First-principles data

amorphous-phase Ga₂O₃, one H2 molecule, at one cell's bottleneck, in a ring of 5 Ga and 5 O atoms, centred 1.83 Å from the nearest atom of the undisturbed glass, closest contact H to O 1.72 Å, at the transition state by r2SCAN+rVV10 (remark: a learned potential made the glass; bonds of the glass change; for the intact gas, which may also react with the glass) → harmonic wavenumber of the guest with the glass held still (highest mode) 4030 cm-1, harmonic wavenumber of the guest with the glass held still (2nd highest mode) 1030 cm-1, harmonic wavenumber of the guest with the glass held still (3rd highest mode) 1010 cm-1, harmonic wavenumber of the guest with the glass held still (4th highest mode) 890 cm-1, harmonic wavenumber of the guest with the glass held still (5th highest mode) 790 cm-1
a-SiO₂ (1 OH per 6 Si, Si₃₆O₇₅H₆ supercell), one Ar atom, at one cell's lowest site, centred 3.38 Å from the nearest atom of the undisturbed glass, closest contact Ar to O 3.40 Å, at rest by r2SCAN+rVV10 (remark: the glass is a bond-switching model) → harmonic wavenumber of the guest with the glass held still (highest mode) 60 cm-1, harmonic wavenumber of the guest with the glass held still (2nd highest mode) 50 cm-1, harmonic wavenumber of the guest with the glass held still (3rd highest mode) 20 cm-1
BPSG oxide with atomic ratios B/Si = 3/14 and P/Si = 2/14 (simulation cell Si₂₈B₆P₄O₇₅), one Ne atom, at one cell's bottleneck, in a ring of 5 Si, 1 B, 1 P and 7 O atoms, centred 2.25 Å from the nearest atom of the undisturbed glass, closest contact Ne to B 2.47 Å, at the transition state by r2SCAN+rVV10 (remark: the glass is a bond-switching model) → harmonic wavenumber of the guest with the glass held still (highest mode) 240 cm-1, harmonic wavenumber of the guest with the glass held still (2nd highest mode) 140 cm-1
low-k organosilicate glass (SiCOH) with a 1:1 CH3:Si ratio (Si₂₂C₂₂O₃₃H₆₆ supercell), one CH4 molecule, at one cell's lowest site, centred 2.64 Å from the nearest atom of the undisturbed glass, closest contact H to H 2.31 Å, at rest by r2SCAN+rVV10 (remark: the glass is a bond-switching model) → harmonic wavenumber of the guest with the glass held still (highest mode) 3140 cm-1, harmonic wavenumber of the guest with the glass held still (2nd highest mode) 3130 cm-1, harmonic wavenumber of the guest with the glass held still (3rd highest mode) 3120 cm-1, harmonic wavenumber of the guest with the glass held still (4th highest mode) 3000 cm-1, harmonic wavenumber of the guest with the glass held still (5th highest mode) 1550 cm-1, harmonic wavenumber of the guest with the glass held still (6th highest mode) 1540 cm-1
amorphous-phase SiO₂, one NH3 molecule, at one cell's lowest site, centred 2.48 Å from the nearest atom of the undisturbed glass, closest contact N to Si 2.02 Å, at rest by r2SCAN+rVV10 (remark: a learned potential made the glass) → harmonic wavenumber of the guest with the glass held still (highest mode) 3550 cm-1, harmonic wavenumber of the guest with the glass held still (2nd highest mode) 3520 cm-1, harmonic wavenumber of the guest with the glass held still (3rd highest mode) 3420 cm-1, harmonic wavenumber of the guest with the glass held still (4th highest mode) 1630 cm-1, harmonic wavenumber of the guest with the glass held still (5th highest mode) 1620 cm-1, harmonic wavenumber of the guest with the glass held still (6th highest mode) 1300 cm-1
organosilicate glass (SiCOH) in porous form (methyl:Si = 2:3, cell formula Si₂₇C₁₈O₄₅H₅₄), one NH3 molecule, at one cell's lowest site, centred 2.56 Å from the nearest atom of the undisturbed glass, closest contact H to O 2.30 Å, at rest by r2SCAN+rVV10 (remark: the glass is a bond-switching model) → harmonic wavenumber of the guest with the glass held still (7th highest mode) 290 cm-1, harmonic wavenumber of the guest with the glass held still (8th highest mode) 200 cm-1, harmonic wavenumber of the guest with the glass held still (9th highest mode) 140 cm-1, harmonic wavenumber of the guest with the glass held still (10th highest mode) 90 cm-1
a-SiC:H with 42 at.% H (modeled as Si₄₀C₄₄H₆₀), one H2O molecule, at one cell's bottleneck, in a ring of 9 Si and 9 C atoms, centred 1.53 Å from the nearest atom of the undisturbed glass, closest contact H to H 1.79 Å, at the transition state by r2SCAN+rVV10 (remark: the glass is a bond-switching model) → harmonic wavenumber of the guest with the glass held still (highest mode) 3790 cm-1, harmonic wavenumber of the guest with the glass held still (2nd highest mode) 3590 cm-1, harmonic wavenumber of the guest with the glass held still (3rd highest mode) 1580 cm-1, harmonic wavenumber of the guest with the glass held still (4th highest mode) 640 cm-1, harmonic wavenumber of the guest with the glass held still (5th highest mode) 490 cm-1, harmonic wavenumber of the guest with the glass held still (6th highest mode) 380 cm-1
silicon (amorphous, hydrogenated, 10 at.% H, cell formula H₁₂Si₁₀₈), one CO2 molecule, at one cell's lowest site, centred 2.11 Å from the nearest atom of the undisturbed glass, closest contact O to H 2.26 Å, at rest by r2SCAN+rVV10 (remark: a learned potential made the glass; for the intact gas, which may also react with the glass) → harmonic wavenumber of the guest with the glass held still (highest mode) 2390 cm-1, harmonic wavenumber of the guest with the glass held still (2nd highest mode) 1350 cm-1, harmonic wavenumber of the guest with the glass held still (3rd highest mode) 590 cm-1, harmonic wavenumber of the guest with the glass held still (4th highest mode) 560 cm-1, harmonic wavenumber of the guest with the glass held still (5th highest mode) 180 cm-1, harmonic wavenumber of the guest with the glass held still (6th highest mode) 160 cm-1
P-doped amorphous SiO2 (PSG) with eight Si atoms for every P atom (simulation cell Si₃₂P₄O₇₄), one NH3 molecule, at one cell's lowest site, centred 2.26 Å from the nearest atom of the undisturbed glass, closest contact N to Si 2.00 Å, at rest by r2SCAN+rVV10 (remark: the glass is a bond-switching model) → harmonic wavenumber of the guest with the glass held still (highest mode) 3520 cm-1, harmonic wavenumber of the guest with the glass held still (2nd highest mode) 3510 cm-1, harmonic wavenumber of the guest with the glass held still (3rd highest mode) 3420 cm-1, harmonic wavenumber of the guest with the glass held still (4th highest mode) 1630 cm-1, harmonic wavenumber of the guest with the glass held still (5th highest mode) 1620 cm-1, harmonic wavenumber of the guest with the glass held still (6th highest mode) 1340 cm-1
amorphous-phase Si₄O₅N₂, one CH4 molecule, at one cell's bottleneck, in a ring of 9 Si, 2 N and 7 O atoms, centred 1.94 Å from the nearest atom of the undisturbed glass, closest contact H to N 2.05 Å, at the transition state by r2SCAN+rVV10 (remark: a learned potential made the glass) → harmonic wavenumber of the guest with the glass held still (7th highest mode) 1390 cm-1, harmonic wavenumber of the guest with the glass held still (8th highest mode) 1370 cm-1, harmonic wavenumber of the guest with the glass held still (9th highest mode) 1340 cm-1, harmonic wavenumber of the guest with the glass held still (10th highest mode) 850 cm-1, harmonic wavenumber of the guest with the glass held still (11th highest mode) 520 cm-1, harmonic wavenumber of the guest with the glass held still (12th highest mode) 470 cm-1
SiOCN (amorphous, 11 at% H, model formula Si₄₀O₄₀N₁₈C₁₀H₁₄), one CH4 molecule, at one cell's lowest site, centred 2.79 Å from the nearest atom of the undisturbed glass, closest contact H to H 2.25 Å, at rest by r2SCAN+rVV10 (remark: the glass is a bond-switching model) → harmonic wavenumber of the guest with the glass held still (7th highest mode) 1330 cm-1, harmonic wavenumber of the guest with the glass held still (8th highest mode) 1310 cm-1, harmonic wavenumber of the guest with the glass held still (9th highest mode) 1290 cm-1, harmonic wavenumber of the guest with the glass held still (10th highest mode) 220 cm-1, harmonic wavenumber of the guest with the glass held still (11th highest mode) 180 cm-1, harmonic wavenumber of the guest with the glass held still (12th highest mode) 140 cm-1
amorphous sp²-BN, one Cl2 molecule, at one cell's lowest site, centred 3.2 Å from the nearest atom of the undisturbed glass, closest contact Cl to N 2.85 Å, at rest by r2SCAN+rVV10 (remark: the glass is a bond-switching model; for the intact gas, which may also react with the glass) → harmonic wavenumber of the guest with the glass held still (highest mode) 420 cm-1, harmonic wavenumber of the guest with the glass held still (2nd highest mode) 140 cm-1, harmonic wavenumber of the guest with the glass held still (3rd highest mode) 130 cm-1, harmonic wavenumber of the guest with the glass held still (4th highest mode) 100 cm-1, harmonic wavenumber of the guest with the glass held still (5th highest mode) 70 cm-1, harmonic wavenumber of the guest with the glass held still (6th highest mode) 60 cm-1
hydrogenated amorphous silicon nitride (SiN:H) with 20% H (modelled as Si44N62H26), one H2O molecule, at one cell's lowest site, centred 2.06 Å from the nearest atom of the undisturbed glass, closest contact H to H 1.69 Å, at rest by r2SCAN+rVV10 (remark: the glass is a bond-switching model; for the intact gas, which may also react with the glass) → harmonic wavenumber of the guest with the glass held still (highest mode) 3670 cm-1, harmonic wavenumber of the guest with the glass held still (2nd highest mode) 3140 cm-1, harmonic wavenumber of the guest with the glass held still (3rd highest mode) 1610 cm-1, harmonic wavenumber of the guest with the glass held still (4th highest mode) 850 cm-1, harmonic wavenumber of the guest with the glass held still (5th highest mode) 630 cm-1, harmonic wavenumber of the guest with the glass held still (6th highest mode) 460 cm-1
amorphous-phase Al₂O₃, one Kr atom, at one cell's lowest site, centred 2.5 Å from the nearest atom of the undisturbed glass, closest contact Kr to O 2.72 Å, at rest by r2SCAN+rVV10 (remark: a learned potential made the glass; bonds of the glass change) → harmonic wavenumber of the guest with the glass held still (highest mode) 180 cm-1, harmonic wavenumber of the guest with the glass held still (2nd highest mode) 160 cm-1, harmonic wavenumber of the guest with the glass held still (3rd highest mode) 130 cm-1
amorphous-phase AlN, one He atom, at one cell's bottleneck, in a ring of 5 Al and 5 N atoms, centred 1.12 Å from the nearest atom of the undisturbed glass, closest contact He to N 2.02 Å, at the transition state by r2SCAN+rVV10 (remark: a learned potential made the glass; bonds of the glass change) → harmonic wavenumber of the guest with the glass held still (highest mode) 910 cm-1, harmonic wavenumber of the guest with the glass held still (2nd highest mode) 260 cm-1
amorphous-phase Ta₃N₅, one H2O molecule, at one cell's lowest site, centred 2.25 Å from the nearest atom of the undisturbed glass, closest contact H to N 1.71 Å, at rest by r2SCAN+rVV10 (remark: a learned potential made the glass; for the intact gas, which may also react with the glass) → harmonic wavenumber of the guest with the glass held still (highest mode) 3490 cm-1, harmonic wavenumber of the guest with the glass held still (2nd highest mode) 2780 cm-1, harmonic wavenumber of the guest with the glass held still (3rd highest mode) 1590 cm-1, harmonic wavenumber of the guest with the glass held still (4th highest mode) 850 cm-1, harmonic wavenumber of the guest with the glass held still (5th highest mode) 710 cm-1, harmonic wavenumber of the guest with the glass held still (6th highest mode) 600 cm-1
hydrogenated amorphous silicon carbonitride (SiCN:H) with 39% H (modelled as Si36N22C28H54), one CH4 molecule, at one cell's bottleneck, centred 2.11 Å from the nearest atom of the undisturbed glass, closest contact H to H 1.95 Å, at the transition state by r2SCAN+rVV10 (remark: the glass is a bond-switching model) → harmonic wavenumber of the guest with the glass held still (highest mode) 3180 cm-1, harmonic wavenumber of the guest with the glass held still (2nd highest mode) 3150 cm-1, harmonic wavenumber of the guest with the glass held still (3rd highest mode) 3130 cm-1, harmonic wavenumber of the guest with the glass held still (4th highest mode) 3020 cm-1, harmonic wavenumber of the guest with the glass held still (5th highest mode) 1550 cm-1, harmonic wavenumber of the guest with the glass held still (6th highest mode) 1530 cm-1
amorphous-phase HfO₂, one Ar atom, at one cell's lowest site, centred 0.94 Å from the nearest atom of the undisturbed glass, closest contact Ar to O 2.66 Å, at rest by r2SCAN+rVV10 (remark: a learned potential made the glass; bonds of the glass change) → harmonic wavenumber of the guest with the glass held still (highest mode) 230 cm-1, harmonic wavenumber of the guest with the glass held still (2nd highest mode) 180 cm-1, harmonic wavenumber of the guest with the glass held still (3rd highest mode) 110 cm-1
hydrogenated a-C containing 36 atom % H (C₉₆H₅₄ supercell), one Ar atom, at one cell's bottleneck, centred 1.46 Å from the nearest atom of the undisturbed glass, closest contact Ar to H 1.93 Å, at the transition state by r2SCAN+rVV10 (remark: the glass is a bond-switching model) → harmonic wavenumber of the guest with the glass held still (highest mode) 380 cm-1, harmonic wavenumber of the guest with the glass held still (2nd highest mode) 210 cm-1
amorphous SiO_x (x = 1.75) in a supercell of composition Si₄₀O₇₀, one H2 molecule, at one cell's lowest site, centred 3.08 Å from the nearest atom of the undisturbed glass, closest contact H to O 2.73 Å, at rest by r2SCAN+rVV10 (remark: the glass is a bond-switching model) → harmonic wavenumber of the guest with the glass held still (highest mode) 4360 cm-1, harmonic wavenumber of the guest with the glass held still (2nd highest mode) 210 cm-1, harmonic wavenumber of the guest with the glass held still (3rd highest mode) 200 cm-1, harmonic wavenumber of the guest with the glass held still (4th highest mode) 150 cm-1
hydrogenated amorphous silicon carbon nitride (SiCN:H) with 21 at.% H (model composition Si₄₆N₃₂C₂₆H₂₈), one Ne atom, at one cell's lowest site, centred 2.54 Å from the nearest atom of the undisturbed glass, closest contact Ne to H 2.55 Å, at rest by r2SCAN+rVV10 (remark: the glass is a bond-switching model) → harmonic wavenumber of the guest with the glass held still (highest mode) 60 cm-1, harmonic wavenumber of the guest with the glass held still (2nd highest mode) 40 cm-1, harmonic wavenumber of the guest with the glass held still (3rd highest mode) 30 cm-1
amorphous Al2SiO5, one H2 molecule, at one cell's lowest site, centred 2.57 Å from the nearest atom of the undisturbed glass, closest contact H to O 2.38 Å, at rest by r2SCAN+rVV10 (remark: a learned potential made the glass) → harmonic wavenumber of the guest with the glass held still (highest mode) 4360 cm-1, harmonic wavenumber of the guest with the glass held still (2nd highest mode) 520 cm-1, harmonic wavenumber of the guest with the glass held still (3rd highest mode) 450 cm-1, harmonic wavenumber of the guest with the glass held still (4th highest mode) 360 cm-1, harmonic wavenumber of the guest with the glass held still (5th highest mode) 310 cm-1, harmonic wavenumber of the guest with the glass held still (6th highest mode) 240 cm-1
amorphous-phase Si₃N₄, one H2 molecule, at one cell's bottleneck, in a ring of 4 Si and 4 N atoms, centred 1.8 Å from the nearest atom of the undisturbed glass, closest contact H to Si 1.87 Å, at the transition state by r2SCAN+rVV10 (remark: a learned potential made the glass; for the intact gas, which may also react with the glass) → harmonic wavenumber of the guest with the glass held still (highest mode) 4180 cm-1, harmonic wavenumber of the guest with the glass held still (2nd highest mode) 1350 cm-1, harmonic wavenumber of the guest with the glass held still (3rd highest mode) 1220 cm-1, harmonic wavenumber of the guest with the glass held still (4th highest mode) 860 cm-1, harmonic wavenumber of the guest with the glass held still (5th highest mode) 510 cm-1
amorphous-phase Nb₂O₅, one He atom, at one cell's lowest site, centred 2.65 Å from the nearest atom of the undisturbed glass, closest contact He to O 2.68 Å, at rest by r2SCAN+rVV10 (remark: a learned potential made the glass) → harmonic wavenumber of the guest with the glass held still (highest mode) 230 cm-1, harmonic wavenumber of the guest with the glass held still (2nd highest mode) 160 cm-1, harmonic wavenumber of the guest with the glass held still (3rd highest mode) 110 cm-1
amorphous SiOₓ with x = 1.5 (modelled as Si44O66), one H2O molecule, at one cell's lowest site, centred 2.69 Å from the nearest atom of the undisturbed glass, closest contact H to O 1.88 Å, at rest by r2SCAN+rVV10 (remark: the glass is a bond-switching model) → harmonic wavenumber of the guest with the glass held still (highest mode) 3810 cm-1, harmonic wavenumber of the guest with the glass held still (2nd highest mode) 3630 cm-1, harmonic wavenumber of the guest with the glass held still (3rd highest mode) 1550 cm-1, harmonic wavenumber of the guest with the glass held still (4th highest mode) 580 cm-1, harmonic wavenumber of the guest with the glass held still (5th highest mode) 390 cm-1, harmonic wavenumber of the guest with the glass held still (6th highest mode) 350 cm-1
hydrogen-free a-SiOC containing 9 at.% carbon (Si₄₂C₁₀O₆₄ cell), one HCl molecule, at one cell's lowest site, centred 3.29 Å from the nearest atom of the undisturbed glass, closest contact H to O 2.17 Å, at rest by r2SCAN+rVV10 (remark: the glass is a bond-switching model; for the intact gas, which may also react with the glass) → harmonic wavenumber of the guest with the glass held still (highest mode) 2820 cm-1, harmonic wavenumber of the guest with the glass held still (2nd highest mode) 360 cm-1, harmonic wavenumber of the guest with the glass held still (3rd highest mode) 280 cm-1, harmonic wavenumber of the guest with the glass held still (4th highest mode) 80 cm-1, harmonic wavenumber of the guest with the glass held still (5th highest mode) 40 cm-1, harmonic wavenumber of the guest with the glass held still (6th highest mode) 30 cm-1
hybrid organosilica glass (SiCOH) with CH₂ substituted for one in four bridging oxygens (simulation cell Si₃₂C₁₆O₄₈H₃₂), one NH3 molecule, at one cell's lowest site, centred 2.35 Å from the nearest atom of the undisturbed glass, closest contact H to O 2.16 Å, at rest by r2SCAN+rVV10 (remark: the glass is a bond-switching model) → harmonic wavenumber of the guest with the glass held still (7th highest mode) 340 cm-1, harmonic wavenumber of the guest with the glass held still (8th highest mode) 280 cm-1, harmonic wavenumber of the guest with the glass held still (9th highest mode) 170 cm-1, harmonic wavenumber of the guest with the glass held still (10th highest mode) 150 cm-1, harmonic wavenumber of the guest with the glass held still (11th highest mode) 100 cm-1, harmonic wavenumber of the guest with the glass held still (12th highest mode) 70 cm-1
amorphous La2O3, one H2O molecule, at one cell's lowest site, centred 2.64 Å from the nearest atom of the undisturbed glass, closest contact H to O 1.54 Å, at rest by r2SCAN+rVV10 (remark: a learned potential made the glass; for the intact gas, which may also react with the glass; a structure isn't fully relaxed) → harmonic wavenumber of the guest with the glass held still (highest mode) 2780 cm-1, harmonic wavenumber of the guest with the glass held still (2nd highest mode) 2380 cm-1, harmonic wavenumber of the guest with the glass held still (3rd highest mode) 1580 cm-1, harmonic wavenumber of the guest with the glass held still (4th highest mode) 1050 cm-1, harmonic wavenumber of the guest with the glass held still (5th highest mode) 1050 cm-1, harmonic wavenumber of the guest with the glass held still (6th highest mode) 880 cm-1
amorphous-phase Ta₂O₅, one Ar atom, at one cell's lowest site, centred 2.59 Å from the nearest atom of the undisturbed glass, closest contact Ar to O 2.76 Å, at rest by r2SCAN+rVV10 (remark: a learned potential made the glass) → harmonic wavenumber of the guest with the glass held still (highest mode) 190 cm-1, harmonic wavenumber of the guest with the glass held still (2nd highest mode) 120 cm-1, harmonic wavenumber of the guest with the glass held still (3rd highest mode) 100 cm-1
SiBCN (amorphous, 8 at% H, model formula Si₂₈B₂₄N₅₄C₈H₁₀), one N2 molecule, at one cell's bottleneck, in a ring of 3 Si, 4 B, 1 C and 6 N atoms, centred 1.4 Å from the nearest atom of the undisturbed glass, closest contact N to H 1.91 Å, at the transition state by r2SCAN+rVV10 (remark: the glass is a bond-switching model; for the intact gas, which may also react with the glass) → harmonic wavenumber of the guest with the glass held still (highest mode) 2450 cm-1, harmonic wavenumber of the guest with the glass held still (2nd highest mode) 360 cm-1, harmonic wavenumber of the guest with the glass held still (3rd highest mode) 290 cm-1, harmonic wavenumber of the guest with the glass held still (4th highest mode) 240 cm-1, harmonic wavenumber of the guest with the glass held still (5th highest mode) 210 cm-1